monoclinic PdPtGe2S8 (C2/m, monoclinic); HSE06+D3; energy of mixing ΔE_mix (reference states: PdGeS4 and PtGeS4, both in space group P2/m) 0.291 meV per atom